Calculated properties

| Compound | Symmetry | System | Method | Mean isomer shift δ with respect to metallic iridium [mm/s] |
|---|---|---|---|---|
| ZrIrIn | P-62m | 193Ir Mössbauer spectrum | r²SCAN | 0.44 |
| Hf6RuIr5 | P2/m | 193Ir Mössbauer spectrum | r²SCAN | 1.19 |
| Ir12 Si7 Sr2 | P-6 | Ir-193 Mossbauer data | r²SCAN | -0.47 |
| Ba2 Ir4 Sn5 | Cmcm | Ir-193 Mossbauer data | r²SCAN | -0.81 |
| Ge2 Ir2 Ta1 | Pnnm | Ir-193 Mossbauer data | r²SCAN | -0.01 |
| Ga1 Ir4 Sn3 Sr2 | P-4m2 | Ir-193 Mossbauer data | r²SCAN | -0.10 |
| Ir5 Nb4 V1 | P4/mmm | Ir-193 Mossbauer data | r²SCAN | 1.13 |
| Ir3 Mn1 | Pmm2 | Ir-193 Mossbauer data | r²SCAN | 0.31 |
| Mg5Ir6Si | Immm | 193Ir Mössbauer spectrum | r²SCAN | -0.36 |
| Ba1 Ir2 Sb1 Sn1 | P2₁/m | Ir-193 Mossbauer data | r²SCAN | -0.20 |
| Ga1 Ir4 La2 Sb3 | P-4m2 | Ir-193 Mossbauer data | r²SCAN | -0.56 |
| Ca1 Hf2 Ir3 | P4/mmm | Ir-193 Mossbauer data | r²SCAN | 1.16 |
| In2 Ir3 Mg1 | P4/mmm | Ir-193 Mossbauer data | r²SCAN | -1.25 |
| iridium(III) sulfate | R-3 | Ir-193 Mossbauer data | r²SCAN | -2.91 |
| Ir1 Lu1 Sn1 | P-62m | Ir-193 Mossbauer data | r²SCAN | 0.65 |
| FeRh3Ir12 | P4/mmm | 193Ir Mössbauer spectrum | r²SCAN | 0.27 |
| Fe1 Ir8 Rh2 | C2/m | Ir-193 Mossbauer data | r²SCAN | 0.29 |
| Ir3 Ru3 V2 | Pm | Ir-193 Mossbauer data | r²SCAN | 1.17 |
| As2 Ir1 Rh1 Ti2 | Pm | Ir-193 Mossbauer data | r²SCAN | 0.60 |
| Ir3 Ni7 | C2/m | Ir-193 Mossbauer data | r²SCAN | 0.66 |
| Fe2 Ir4 Y3 | P-1 | Ir-193 Mossbauer data | r²SCAN | 1.17 |
| Ba4 Ir3 Nb1 O12 | R-3m | Ir-193 Mossbauer data | r²SCAN | -1.22 |
| Ga4 Ir5 La2 | Fmmm | Ir-193 Mossbauer data | r²SCAN | -0.05 |
| Ir6 Mn1 Ru1 | P-6m2 | Ir-193 Mossbauer data | r²SCAN | 0.32 |